DFT-r2SCAN run on Zr2CoNi (Amm2) finished: formation energy = -0.4 eV/atom
DFT-r2SCAN run on InPd4BiSb2 (P1, triclinic) finished: formation energy = -0.4 eV/atom
GAM run on CH2As4 (P1, triclinic) (remark: doubtful: it includes the strain energy of another functional's geometry) finished: formation energy = 0.3 eV/atom
SCAN run on NaAuH2S2 (Pm, monoclinic) (remark: doubtful: it includes the strain energy of another functional's geometry) finished: formation energy = -0.4 eV/atom